When the reaction Ru(CH2CHCHCH2)(CO)2* → Ru(CO)2* + CH2CHCHCH2* on Ru(0001) is calculated with rev-vdW-DF2 (remark: the saddle has no imaginary mode on a rigid slab), the Ru-C distance in the transition state (breaking bond) is 3.73 Å, the net Bader charge on the adsorbate in the transition state is -1.08 e and the zero-point correction to the forward barrier is -0.09 eV.